Computed values

Within r²SCAN, Ba₂SrZnS₄ (#10) (remark: doubtful) is found to have a reciprocal of the direction-averaged inverse hole effective mass of 0.585 m₀. KAlS₂ (#115) was studied in GGA-PBEsol (remark: doubtful), where its reciprocal of the direction-averaged inverse hole effective mass equals 1.490 m₀. magnesium selenate (MgSeO₄) (#82) was studied in DFT-LDA (remark: doubtful), where its reciprocal of the direction-averaged inverse hole effective mass equals 8.295 m₀. Na₂Sb₂STe₂Se (#1) was studied in AM05, where its reciprocal of the direction-averaged inverse hole effective mass equals 0.170 m₀. InAl₃O₆ (#8) was studied in r²SCAN, where its reciprocal of the direction-averaged inverse hole effective mass equals 2.996 m₀. WMoSe₂S₂ (#1) was studied in GFN1-xTB (tight binding) (remark: doubtful: it relaxed to a cell whose proportions differ from the given one's by over 8%), where its reciprocal of the direction-averaged inverse hole effective mass equals 0.926 m₀, its G_H equals 33.36 GPa, its Hill Young's modulus E_H equals 83.07 GPa, its max. Γ phonon freq. (computed cell) equals 404.3 cm-1, its mixing enthalpy with respect to Cm WMoSe₄ and Cm WMoS₄ equals -24.77 meV/atom and its Poisson's ratio (Voigt–Reuss–Hill average) equals 0.245. Within r²SCAN, Li2Ba2ZrS5 (C2/m) is found to have a reciprocal of the direction-averaged inverse hole effective mass of 0.684 m₀. Within GGA-PBEsol, InSc₃O₆ (#148) (remark: doubtful) is found to have a reciprocal of the direction-averaged inverse hole effective mass of 1.532 m₀. ZnSc2SnN4 (I-4) was studied in r²SCAN (remark: doubtful), where its reciprocal of the direction-averaged inverse hole effective mass equals 2.284 m₀. BaSrW₂O₈ (#119) was studied in LDA+U (remark: doubtful), where its reciprocal of the direction-averaged inverse hole effective mass equals 2.199 m₀. BaBi₂O₄ (#63) was studied in SCAN+rVV10, where its reciprocal of the direction-averaged inverse hole effective mass equals 1.298 m₀. BePb₃S₄ (#121) was studied in GGA-PBEsol, where its reciprocal of the direction-averaged inverse hole effective mass equals 0.484 m₀. Within GGA-PBEsol, Cd₂Mg₃ZnTe₆ (#1) is found to have a reciprocal of the direction-averaged inverse hole effective mass of 0.280 m₀, a G_H of 13.78 GPa, a Hill Young's modulus E_H of 37.06 GPa, a max. Γ phonon freq. (computed cell) of 259.7 cm-1, a mixing enthalpy with respect to Cc CdZn₂Te₃ and Cc CdMg₂Te₃ of 4.946 meV/atom and a Poisson's ratio (Voigt–Reuss–Hill average) of 0.344. Pb₂TeBr₂ (#166) was studied in SCAN+rVV10, where its reciprocal of the direction-averaged inverse hole effective mass equals 0.670 m₀. Within GGA-PBEsol, GaAl4PAs4 (Imm2) is found to have a reciprocal of the direction-averaged inverse hole effective mass of 0.229 m₀, a G_H of 41.54 GPa, a Hill Young's modulus E_H of 105.0 GPa, a Poisson's ratio (Voigt–Reuss–Hill average) of 0.264 and an empirically estimated Vickers hardness of 6.273 GPa. Within GGA-PBEsol, LaHfSbO6 (P312) (remark: doubtful: two programs disagree under PBEsol) is found to have a reciprocal of the direction-averaged inverse hole effective mass of 6.223 m₀.